Computed values

Formula & System & Theory & Saddle-point distance R(Ge···Si) of the bond formed in the reaction [Å] & Saddle-point distance R(H···Si) of the bond formed in the reaction [Å] & TS bond length of the scissile Ge-H bond [Å] \\
\hline
otherwise Cl-covered Si(001)-2×1 & reaction GeH3SiH3(g) → GeH2SiH3* + H* (dissociative adsorption) at the two atoms of one dimer (bare Si and bare Si), 2.36 nm² cell & r2SCAN+rVV10 & 3.33 & 1.58 & 1.85 \\